Simulation summary

Ga$_{3}$Al$_{10}$O$_{17}$ (Cm, No. 8)
functional: r2SCAN
formation energy per atom: -2.91 eV per atom

Al2Sb3F15 (R3)
functional: r2SCAN
formation energy per atom: -2.97 eV per atom